| crystal | space group | theory | formation enthalpy [eV atom⁻¹] |
|---|---|---|---|
| InBi | P-6m2 | r2SCAN+SOC | 0.12 |